Q: What does HSE give for Fe2 Mn1 Si1 (Fm-3m, #225) (uniaxial [001] strain of +0.75%) (remark: doubtful; without LO-TO splitting)?
A: The maximum zone-center phonon frequency (no LO-TO splitting) is 437 cm^-1.

Task: estimate the MACE-MPA-0+D3(BJ) (machine-learned potential) result for In2Al3P5 (I-4m2) (at 1 GPa).
Answer: lowest Γ-point phonon frequency excluding acoustic modes (imaginary reported as negative) 59.24 cm^-1

Task: estimate the GGA-PBEsol result for C1 Ti1 V1 (I-42d, #122).
Answer: formation energy -0.6 eV atom⁻¹

Task: estimate the r²SCAN result for Mg1 O3 Sn1 (Pnma, #62) (lattice fixed to that of CdSnO3).
Answer: calculated Eg 2.2 eV
As measured, Mg1 O3 Sn1 (phase not stated) has an optical gap of 3.38 eV (film, direct allowed, spray-deposited from 1:1 Mg:Sn solution, annealed at 500 C, Tauc plot).